With r2SCAN, for the best-conducting or the mean polarisation, we obtain for Hf2NbMn3 [Amm2] (remark: above a zero of ε1 at 0.49 eV that is too damped to count) a lowest plasmon excitation energy (polarization-averaged or polarized along the best-conducting direction) of 17.98 eV.
With r2SCAN, for the best-conducting or the mean polarisation, we obtain for Al6Cu6Tb [Immm] a lowest plasmon excitation energy (polarization-averaged or polarized along the best-conducting direction) of 16.24 eV.
With r2SCAN, for the best-conducting or the mean polarisation, we obtain for Ca4Rh3C5 [C2/m] (remark: above a zero of ε1 at 1.46 eV that is too damped to count) a lowest plasmon excitation energy (polarization-averaged or polarized along the best-conducting direction) of 11.96 eV.
Calculations on Sc4Bi3Te [Cmmm] with r2SCAN, for the best-conducting or the mean polarisation (remark: above a zero of ε1 at 0.71 eV that is too damped to count) yield a lowest plasmon excitation energy (polarization-averaged or polarized along the best-conducting direction) of 15.55 eV.